Simulation summary

[hybrid DFT (HSE06)] TaCoSn (space group No. 216), same cell size and shape as VCoSn (remark: without LO-TO splitting): maximum zone-center phonon frequency (no LO-TO splitting) = 308 cm⁻¹
[MACE-MPA-0 (machine-learned potential)] TaNb (space group Fd-3m) (remark: without LO-TO splitting): maximum zone-center phonon frequency (no LO-TO splitting) = 189 cm⁻¹
[DFT (r2SCAN)] TiIrRhIn (space group No. 119), -1% isotropic strain within the (001) plane (remark: without LO-TO splitting): maximum zone-center phonon frequency (no LO-TO splitting) = 250 cm⁻¹
[DFT (r2SCAN)] ordered In0.2Al0.8P (space group No. 82) (remark: without LO-TO splitting): maximum zone-center phonon frequency (no LO-TO splitting) = 440 cm⁻¹